crystal & space group & system & theory & remark & result \\
\hline
PbSb2Te4 & R-3m & start: HSE06 & G0W0@HSE06 & - & minimum direct energy gap E$_g$ from HSE06-based G₀W₀ 0.48 eV; difference between the lowest direct and fundamental band gaps (E$_{dir}$ − E$_g$) from G₀W₀ on top of HSE06 0.00 eV \\
KAsO3 & P-1 & - & r²SCAN (on a learned potential's structures, which DFT didn't relax again where its forces were small, with any size correction from that potential's own relaxations) & here with no correction for the supercell's size & 3D migration barrier of interstitial H 0.534 eV \\
Ba$_6$MgHf(BO$_3$)$_6$ & R-3 & - & BEEF-vdW & - & total magnetic moment per atom 0.0 μ_B/atom \\
intermetallic CaRh & Cmcm & - & r2SCAN & - & enthalpy of formation -0.3 eV per atom \\
hafnium nickel arsenide Hf$_3$Ni$_4$As$_4$ & Immm & - & r2SCAN & - & total magnetic moment per atom 0.0 μ_B/atom \\
cubic CaTa$_2$O$_6$ & - & - & HSE06 & - & enthalpy of formation -3.0 eV per atom \\
Ti$_2$SiC MAX phase & - & neutral Si vacancy, Si-rich conditions & r2SCAN & - & E$_f$ 2.2 eV \\
intermetallic Li$_3$ScBi$_2$ & P-3m1 & - & r2SCAN & - & ρ$_{calc}$ 6.35 g/cm³; energy relative to the most stable decomposition products 12 meV per atom; atomization energy per atom 2.91 eV per atom; D(E$_F$) 0.08 per eV per atom \\
titanium germanide Ti$_3$Ge & I-4 & spin-unpolarized & r2SCAN & - & enthalpy of formation -0.5 eV per atom \\
intermetallic CaAg$_8$Zn$_4$ & I4/mmm & - & PBEsol & - & total magnetic moment per atom 0.0 μ_B/atom \\
Sr$_2$SiO$_4$ & Pnma & - & HSE06 & - & calculated smallest direct gap 5.29 eV \\
scandium nickel telluride Sc$_6$NiTe$_2$ & P-62m & (10-10) slab & r2SCAN & - & work function φ 3.4 eV \\
Zr$_5$Ge$_2$Te$_2$ & Cmce & - & r²SCAN+rVV10, for its lowest face & - & γ$_s$ 0.66 J m⁻²; work function 3.88 eV \\
intermetallic SrCu$_2$Ga$_3$ & P6/mmm & - & r²SCAN+rVV10 & - & K$_0$ 83 GPa \\
Zn$_2$GaPN$_4$ & I-4 & - & r²SCAN+rVV10 & - & atomic volume 11 Å³/atom \\
Sr3CoON2 & P4/mmm & (110) surface & the study of adsorption in HSE06+D4 (starting from r²SCAN's structures) & - & H adsorption energy (HSE06+D4) -1.52 eV \\
tungsten molybdenum sulfide W$_7$MoS$_{16}$ & R3m & - & HSE06+D3 & - & ρ$_{calc}$ 7.85 g/cm³; energy relative to the most stable decomposition products 0 meV per atom \\
Cu2GeSe2S & Cmc21 & - & an optimally tuned hybrid with spin-orbit coupling & - & calculated band gap 1.3 eV \\
diopside (CaMgSi$_2$O$_6$) & - & - & r2SCAN & - & donor level depth E$_C$ − E$_D$ (hydrogenic model) 141.1 meV; donor Bohr radius 6.6 Å; effective static dielectric constant seen by a point charge 8.0 \\
intermetallic Dy$_5$Zn$_3$ & P4/mmm & - & r2SCAN & - & ρ$_{calc}$ 8.44 g/cm³; energy relative to the most stable decomposition products 28 meV per atom; D(E$_F$) 1.00 per eV per atom \\
sodium lithium selenide NaLiSe & Pnma & - & r2SCAN & - & ε$_∞$ (r2SCAN) 4.15 \\
Ag$_{16}$Mg$_7$CdGe$_8$O$_{32}$ (112) & I-4 & - & r2SCAN & - & surface energy γ 0.9 J m⁻² \\
sodium thulium telluride NaTmTe$_2$ & R-3m & (10-14) slab & r²SCAN+rVV10 & - & surface energy γ 0.5 J m⁻² \\
zirconium titanium oxide ZrTi$_2$O$_6$ & P1 & - & a fit to the RPA's screening (on r²SCAN's bands) & - & screening wavenumber 1.44 Å⁻¹ \\
bismuth magnesium oxide Bi$_2$MgO$_6$ & P4$_2$/mnm & - & r2SCAN & - & area-averaged γ of the equilibrium crystal shape (ECS) 1.04 J m⁻²; percentage area of the main crystallographic form in the equilibrium habit 41 %; Wulff shape flatness 1; elongation of the Wulff shape 1.12; Wulff shape sphericity Ψ 0.962; nanoparticle formation energy (size 5 nm) -1.284 eV per atom \\
lithium scandium sulfide LiScS$_2$ & R-3m & - & HSE06 & - & calculated smallest direct gap 3.64 eV \\
Cs2Zn3Te4 & Ibam & - & r2SCAN & - & total magnetic moment per atom 0.0 μ_B/atom \\
intermetallic YNi$_2$Ga$_5$ & Immm & - & r2SCAN & - & enthalpy of formation -0.5 eV per atom \\
intermetallic Zr$_2$Cd & I4/mmm & - & r2SCAN & - & total magnetic moment per atom 0.0 μ_B/atom \\
pyrochlore Cd$_2$Ta$_2$O$_7$ & - & interstitial Fe & r²SCAN, against HSE06's band edges & - & distance of the deepest charge transition level from the closer band edge 1.37 eV \\
Ba9Nb10O30 & P-1 & neutral Nb vacancy, Nb-rich & r2SCAN & - & E$_f$ 2.3 eV \\
In4Sb3N & P-43m & - & r2SCAN & - & enthalpy of formation 0.0 eV per atom \\